Calculated properties

Formula; Space group; Method; Binding energy per atom relative to free atoms (SOC included) [eV atom⁻¹]
Rh2HfAl; Fm-3m; r2SCAN meta-GGA; 6.11